r2SCAN molecular dynamics gives the recoil ejection of Hf from the surface of monoclinic HfO<sub>2</sub>(-111), starting from the bare surface, with 2 F put in place of O at 3.1 per nm² (kick along the outward normal to the Hf atom, which has 4 Hf-O and 3 Hf-F bonds to the surface and lies 1.78 Å below the highest atom, 1.31 nm² cell at 0 K, one trajectory after a recoil of 23.71 eV, the departing fragment being the kicked atoms with any ligands that hung on them, less any that have broken away) a surface-normal kinetic energy of the escaping fragment at 10.21 fs of 21.78 eV, a surface-normal kinetic energy of the escaping fragment at 21.79 fs of 17.82 eV, a surface-normal kinetic energy of the escaping fragment at 34.71 fs of 13.87 eV, a surface-normal kinetic energy of the escaping fragment at 46.87 fs of 10.54 eV, a surface-normal kinetic energy of the escaping fragment at 63.83 fs of 6.64 eV and a surface-normal kinetic energy of the escaping fragment at 85.08 fs of 3.47 eV.
r2SCAN molecular dynamics predicts that the recoil ejection of Si(OH)2 from the surface of OH-bearing amorphous SiO<sub>2</sub> in reconstructed form, with HF added at 0.7 per nm² (Si(OH)<sub>2</sub> given 16.64 eV along the outward surface normal as one unit, bound by 2 Si-O bonds, Si 2.52 Å beneath the top atom, 1.45 nm² cell, T = 0 K, one MD run, leaving fragment counted as the kicked atoms and any ligands that stayed on them, without those that detached) (remark: a learned potential made the glass) has a surface-normal kinetic energy of the escaping fragment at 82.78 fs of 1.76 eV, a surface-normal kinetic energy of the escaping fragment at 103.35 fs of 1.63 eV, a surface-normal kinetic energy of the escaping fragment at 130.93 fs of 1.06 eV and a surface-normal kinetic energy of the escaping fragment at 162.43 fs of 0.48 eV.